First-principles data

Task: estimate the DFT-r2SCAN result for Co1 Ge3 Ni2 Pd1 Zr2 in Amm2, No. 38 (remark: doubtful: the cell and its end members may not have kept one structure).
Answer: ΔH_mix relative to Zr2CoPd3Ge3 (Amm2) and Zr2CoNi3Ge3 (Amm2) -8.435 meV per atom

Task: estimate the optB88-vdW result for the (11-20) δ-Pd2Al3 surface (6.3 Å slab).
Answer: calculated electronic band gap 0.0 eV

Task: estimate the HSE12 result for the (010) Ag2 Cu1 Zn3 surface in Cmmm, No. 65 (12.6 Å slab) (remark: doubtful: it includes the strain energy of another functional's geometry).
Answer: γ_surf 1.1 J/m²

Q: What does DFT-r2SCAN give for the (010) B1 Fe1 Ir1 surface in Fdd2, No. 43 (9.7 Å slab)?
A: The calculated electronic band gap is 0.0 eV.

Task: estimate the DFT-HSE06 result for the (100) Ag2 Be1 Se4 Sn1 surface in I-4, No. 82 (5.9 Å slab) (remark: doubtful: it includes the strain energy of another functional's geometry).
Answer: γ_surf 0.6 J/m²

Task: estimate the DFT (LDA) result for the (110) surface of Co3Al2Si in P4/mmm (7.9 Å film) (remark: doubtful: it includes the strain energy of another functional's geometry).
Answer: γ_surf 2.1 J/m²

Task: estimate the DFT-PBEsol result for the (010) surface of CdAs2 in P21/c (8.0 Å film).
Answer: electron affinity χ 4.4 eV

Task: estimate the DFT-r2SCAN result for Hg1 Te6 Zn5 in P31m, No. 157.
Answer: V/N 30 Å3/atom

Q: What does WC give for the (11-20) Mg1 Pb2 S2 Se1 surface in P3m1, No. 156 (4.1 Å slab)?
A: The ionization potential is 5.2 eV.

Task: estimate the MS-PBEl result for Rh2 Ru1 Zr3 in P-3m1, No. 164.
Answer: average DOS within approximately ±0.4 eV of the Fermi level 0.871 states/eV per atom

Q: What does DFT-PBEsol give for the (110) surface of ZrRuFeSn in F-43m (11.1 Å film)?
A: The magnetization M is 0.2 μB per atom.

Q: What does PET-OMat-S (machine-learned potential) give for Co1 Cu1 Sn2 in P-3m1, No. 164?
A: The elastic modulus C44 is 51.63 GPa, the isotropic Poisson ratio (VRH) is 0.336, the longitudinal sound speed in the polycrystalline material is 4.157 km s⁻¹, the transverse elastic wave velocity in the polycrystal is 2.065 km s⁻¹ and the Debye temperature Θ_D from the average sound velocity is 262.8 K.

Task: estimate the HSE12s result for the (100) Ga1 Ge1 Mn1 surface in I4/mmm, No. 139 (7.8 Å slab) (remark: doubtful: it includes the strain energy of another functional's geometry).
Answer: γ_surf 0.6 J/m²

Task: estimate the DFT-PBEsol result for the (100) As1 Au1 O3 surface in C2/m, No. 12 (4.8 Å slab).
Answer: γ_surf 0.5 J/m²

Task: estimate the DFT-PBEsol result for a neutral Ge-on-Ru antisite in CeRu2Ge2 in I4/mmm (25-atom cell).
Answer: average DOS within approximately ±0.4 eV of the Fermi level 1.692 states/eV per atom, DOS spin polarization near E_F 27.30 %, total magnetization of the cell 1.952 μ_B and largest atomic spin magnetic moment 0.373 μ_B

Task: estimate the DFT-HSE06 result for a substitutional Sr impurity at the Ba site (SrBa) in B1 Ba1 F2 Ga1 O3 in P63/m, No. 176 (1 out of 6).
Answer: calculated largest gap near E_F 7.189 eV and calculated E_LUMO − E_HOMO 7.189 eV

Q: What does DFT-r2SCAN give for the (100) surface of NpAsS in P4/nmm (3.8 Å film)?
A: The vacuum work function is 4.9 eV.

Q: What does DFT-PBEsol give for Mn1 Ni6 Sn1 in Fm-3m, No. 225?
A: The average DOS within approximately ±0.4 eV of the Fermi level is 1.012 states/eV per atom, the DOS spin polarization near E_F is 4.46 %, the Voigt–Reuss–Hill shear modulus is 85.54 GPa, the Young's modulus (Voigt–Reuss–Hill average) is 223.3 GPa, the highest Γ-point phonon frequency of the simulation cell is 309.2 cm⁻¹ and the largest atomic spin magnetic moment is 3.253 μ_B.

Q: What does HSE06+D3 give for a sheet of CrS2 in R3m (3 layers)?
A: The conduction-band effective mass is 0.66 mₑ.

Task: estimate the PBEsol0 result for a substitutional Hf impurity at the In site (HfIn) (site 2 of 3) in As1 In3 Se4 Zn1 in P1, No. 1 (1 out of 12).
Answer: calculated E_LUMO − E_HOMO 0.000 eV

Q: What does BEEF-vdW give for Ag1 O2 Sr1 in P4/mmm, No. 123?
A: The average DOS within approximately ±0.4 eV of the Fermi level is 0.189 states/eV per atom.

Task: estimate the SOGGA result for a substitutional Mo impurity at the Co site (MoCo) in Heusler Co2MnGa in Fm-3m, No. 225 (1 out of 16) (remark: doubtful: it includes the strain energy of another functional's geometry).
Answer: energy of substitution 1.3 eV

Q: What does HSE06@PBE give for the (100) matlockite-type yttrium oxychloride surface (3.9 Å slab)?
A: The ionization potential is 8.4 eV.

Task: estimate the DFT-HSE06 result for Ge4 Mo1 Ti1 in C2/m, No. 12.
Answer: average DOS within approximately ±0.4 eV of the Fermi level 0.282 states/eV per atom